Computed values

crystal & symmetry & case & functional & remark & result \\
\hline
α-cristobalite SiO2(101) with 4.9 single silanols per nm² & - & reaction O-SiH3* + glycol → O-SiH2(OCH2CH2OH)* + H2 (co-reactant's ligand exchange; following O-H* + SiH3(NiPr2) → O-SiH3* + HNiPr2; the grafted Si is bonded to one O of the surface), 1.63 nm² cell & rev-vdW-DF2//r2SCAN+rVV10 & not checked against measurements & initial-state adsorption energy ΔE_ads (negative if energetically favourable) -0.98 eV; overall reaction energy ΔE (isolated reactants → isolated products) -1.45 eV; E(separated products) − E(separated reactants) at the best site found -1.57 eV; reaction energy from isolated reactants to adsorbed products (before desorption) -1.50 eV; E_des of the gas-phase product 0.05 eV \\
niobium replacing one host atom in the outermost plane of the rhodium (111) surface & - & - & r2SCAN+rVV10 on rescaled rev-vdW-DF2 geometries & the same calculation in rev-vdW-DF2 missed its lab check on pure metals; the slab may have a lower magnetic state & E_f(Nb_Rh) with respect to solid Nb and Rh -1.80 eV; segregation energy relative to the equivalent site 4.3 Å below the surface (negative if this site is favored) 0.19 eV \\
gaseous Ga(NEtMe)2 & - & name: bis(ethylmethylamido)gallium & binary-encounter-Bethe (BEB) theory on G0W0 levels//ωB97X-D3(BJ) & not checked against measurements & total electron impact ionisation cross-section at 50 eV 25.4 Å²; total electron impact ionisation cross-section at 70 eV 26.8 Å²; total electron impact ionisation cross-section at 100 eV 26.0 Å²; total electron impact ionisation cross-section at 200 eV 20.7 Å²; total electron impact ionisation cross-section at 500 eV 12.4 Å²; total electron impact ionisation cross-section at 1000 eV 7.58 Å² \\
pristine Si(001)(2×1) & - & band of the wag of SiH2 bonded to C and Si (mixed with the rock of CH3 bonded to Si; Si-C stretch of CH3 bonded to Si; one mode per cell) at the reacting site after the step SiH3CH3(g) → SiH2CH3* + H* (at the two atoms of one dimer (bare Si and bare Si)), A_cell = 2.4 nm² & r2SCAN+rVV10 & not checked against measurements; the product may have lower forms & IR intensity per cell from the dynamic dipole normal to the surface 7.6 km/mol \\
a-In–Ga–Zn–O with cation ratio In:Ga:Zn = 2:3:1 & - & Ga atom (bonded to 5 O; to 4 O without the defect; 3.69 Å from the defect) at an O vacancy with one H 2.9 Å away (charge -1; as H on metal; the missing O was bonded to 2 In and 2 Ga; the metals nearest to the vacant site are Zn at 0.9 Å, In at 2.2 Å, In at 2.4 Å, Ga at 2.6 Å and Zn at 3.4 Å) & r2SCAN & not checked against measurements; a learned potential made the glass; metals trap two of the electrons, and in HSE06 such forms are almost never as stable as charge +1; without the cell's charged background, about 0.2 eV higher per unit of positive charge; with the core hole its sign may differ & initial-state ΔBE(Ga 1s) vs. the Ga mean in the defect-free film -0.07 eV; initial-state ΔBE(Ga 1s) vs. the same atom without the defect -0.20 eV \\
cubic Al & Fm3̄m, no. 225 & substitutional Os & RPBE on r2SCAN geometries & not checked against measurements & E_sol(Os) vs. bulk Os -1.04 eV \\
α-Al₂O₃ & R3̄c, no. 167 & defect pair of the O vacancy and La on the Al site, total magnetization (μB): 0 for q = 0, 1 for q = -1 & HISS & such barriers missed their lab check, and real ones can be far lower & classical thermal barrier for electron capture from the 1D configuration-coordinate model, starting charge state 0 0.02 eV; nonradiative electron capture barrier in the Marcus approximation, charge state 0 before capture 0.03 eV \\
extra antimony atom in amorphous hydrogenated silicon carbide (a-SiC:H) with H content of 42% & - & averaged over cells with only the lowest-energy site of each counted & HSE06 on r2SCAN geometries & not checked against measurements; the glass is a bond-switching model & charge-state transition level (+/0) referenced to the VBM 1.17 eV; charge-state transition level (0/-) referenced to the VBM 2.34 eV \\